DFT results

CAM-B3LYP predicts that a Ca dopant on a Cd site (CaCd) in cadmium carbodiimide (CdCN₂) [No. 166] (1 of 13 replaced) has a calculated largest spacing between adjacent energy levels near the Fermi level of 6.657 eV and a calculated HOMO-LUMO energy gap ΔE_HL of 6.657 eV.

LDA predicts that the (11-20) surface of PbCd2STe2 [P3m1] (11.7 Å film) (remark: doubtful: it includes the strain energy of another functional's geometry) has a surface energy per unit area of 0.3 J/m2.

PBEsol gives VCo₄Ga₃ [No. 139] a K_0 of 210 GPa.

r2SCAN+D4 gives a neutral Cd-on-Hg antisite defect (CdHg) (site 2 of 3) in CdHgSe₂ [No. 156] (36-atom supercell, referenced to the pure elements) a defect formation enthalpy ΔH_f of -1.0 eV.

r2SCAN+D3(BJ) predicts that a neutral Se vacancy (VSe) (next to 1 Sn and 2 Zr) in Hf₂ZrSn₂Se₁₀ [No. 2] (30-atom supercell, referenced to the pure elements) (remark: doubtful: it includes the strain energy of another functional's geometry) has a defect formation enthalpy ΔH_f of 1.7 eV.

HSE06 gives C substituting for N (site 1 of 4) in Ba2TaN3 [C2/c] (1 in 12) a calculated largest spacing between adjacent energy levels near the Fermi level of 1.385 eV, a calculated HOMO-LUMO energy gap ΔE_HL of 0.810 eV, a net μ_spin per cell of 1 μ_B and a largest local spin magnetic moment μ_spin of 0.402 μ_B.

HSE06 predicts that an As dopant on an In site (AsIn) in corundum-type diindium trioxide (1 of 12 replaced) has a substitutional energy of 2.8 eV.

HSE06 gives B₃P₂As [No. 156] a calculated largest spacing between adjacent energy levels near the Fermi level of 1.794 eV and a calculated HOMO-LUMO energy gap ΔE_HL of 1.794 eV.

HSE06 predicts that a (100)-cut slab of Tl₂HSBr (roughly 12 angstroms thick, using the ordered phase's crystallographic axes) has a calculated direct band gap of 2.829 eV.

LDA gives TlIrCrO6 [P312] an electronic density of states near the Fermi level (within about 0.4 eV) of 0.631 states/eV per atom, a spin polarization around the Fermi energy of 24.34 % and a largest local spin magnetic moment μ_spin of 1.147 μ_B.

HSE06 gives a Ru dopant on a Cu site (RuCu) in copper(I) tetracyanoborate (CuBC₄N₄) [No. 215] (1 of 4 replaced) a calculated largest spacing between adjacent energy levels near the Fermi level of 2.983 eV, a calculated HOMO-LUMO energy gap ΔE_HL of 2.983 eV, a net μ_spin per cell of 3 μ_B and a largest local spin magnetic moment μ_spin of 1.969 μ_B.

r2SCAN gives a Li dopant on an Au site (LiAu) in TiRhPtAu [No. 119] (1 of 8 replaced) a substitutional energy of -0.4 eV.

r2SCAN predicts that the (010) surface of SrRh2Bi2 [P21/m] (9.5 Å film) has an average nearest-neighbor distance of 2.750 Å, a height difference between the highest and lowest nuclei in the film of 7.664 Å and a shortest nearest-neighbor distance of 2.604 Å.

PBEsol predicts that Zr₅O₈ [No. 166] has an electronic density of states near the Fermi level (within about 0.4 eV) of 0.229 states/eV per atom.

LDA gives CaLaSe₂ [No. 141] (remark: doubtful: it includes the strain energy of another functional's geometry) a ΔE_f of -2.0 eV/atom.

HSE06 gives a neutral P vacancy (VP) in Zr₂CuP [No. 38] (periodic cell with 28 atoms) an electronic density of states near the Fermi level (within about 0.4 eV) of 0.535 states/eV per atom.

BEEF-vdW gives the (112̄0) surface of Rh₃Cu [No. 166] (slab thickness = 4.0 Å) (remark: doubtful: it includes the strain energy of another functional's geometry) a surface energy per unit area of 2.1 J/m2.

PET-OMAD-S (machine-learned potential) predicts that LaIn₂S₄ [No. 65] has a cell volume per atom of 24 Å^3/atom.

PBEsol gives Mg substituting for Ca in CaAu2Al [R-3m] (1 in 8) an electronic density of states near the Fermi level (within about 0.4 eV) of 0.432 states/eV per atom.

r2SCAN predicts that an As dopant on an O site (As_O) in zircon-type gadolinium orthovanadate (1 of 24 replaced) has a substitutional energy of 7.2 eV.

HSE06 gives Ba₄La₃YTe₈ [No. 166] an electronic density of states near the Fermi level (within about 0.4 eV) of 0.421 states/eV per atom.

r2SCAN+SOC gives Y2Ir3Ga [P63/mmc] an electronic density of states near the Fermi level (within about 0.4 eV) of 0.623 states/eV per atom.

r2SCAN gives In6NPAs4 [Pm] a unit-cell parameter a of 5.828 Å, a b-axis length of 4.156 Å and a lattice constant c of 12.62 Å.

PBEsol gives the (112̄0) surface of scandium sesquitelluride (Sc₂Te₃) [No. 148] (slab thickness = 3.5 Å) a surface energy per unit area of 0.7 J/m2.

r2SCAN gives Mn substituting for Ir in IrPtTe6 [R-3] (1 in 4) an electronic density of states near the Fermi level (within about 0.4 eV) of 0.420 states/eV per atom, a spin polarization around the Fermi energy of 1.15 %, a net μ_spin per cell of 2.808 μ_B and a largest local spin magnetic moment μ_spin of 3.376 μ_B.

In the lab, MgO (Fm-3m) shows a refractive index of 1.736 (visible spectrum). LAK predicts that magnesium monoxide (MgO) has a strong optical absorption onset E_onset at 10 μm⁻¹ of 6.622 eV, a reflectance (589 nm) of 6.306 %, a n at 589 nm of 1.671, an optical extinction coefficient at a wavelength of 589 nm of 0.000, a n at 193 nm of 1.921 and an optical extinction coefficient at a wavelength of 193 nm of 0.127.

r2SCAN gives Hg₃ZnTe₄ [No. 121] a ΔE_f of -0.3 eV/atom.

PET-OMat-S (machine-learned potential) gives Ir₁₂Co₂Ni [No. 87] a stiffness matrix element C44 of 212.6 GPa, a largest normal-mode wavenumber at the simulation cell's Brillouin-zone center of 213.1 cm^-1, a mixing energy relative to Ir₄Ni and Ir₄Co in the I4/m structure of -0.834 meV/atom, a VRH Poisson's ratio of 0.249, an aggregate compressional wave velocity V_P of 5.173 km/s and a transverse elastic wave velocity in the polycrystal of 2.990 km/s.

BLYP gives the (100) surface of CaRhGeSi₂ [No. 107] (slab thickness = 8.3 Å) (remark: doubtful: it includes the strain energy of another functional's geometry) a surface energy per unit area of 0.5 J/m2.

r2SCAN gives a W dopant on a Pt site (WPt) in orthorhombic platinum monosilicide [No. 62] (1 of 16 replaced) a unit-cell parameter a of 5.603 Å, a b-axis length of 3.567 Å, a lattice constant c of 6.028 Å, a mean dopant–neighbour distance over the 10 closest atoms of 2.679 Å and a relative change in volume per atom of -0.125 %.

r2SCAN predicts that the (112̄0) surface of TaWN [No. 156] (slab thickness = 7.6 Å) has an average nearest-neighbor distance of 2.076 Å, a height difference between the highest and lowest nuclei in the film of 6.131 Å and a shortest nearest-neighbor distance of 2.028 Å.

r2SCAN gives an Al dopant on a Ga site (AlGa) in FeNiGa₂ [No. 123] (1 of 16 replaced) an electronic density of states near the Fermi level (within about 0.4 eV) of 0.455 states/eV per atom.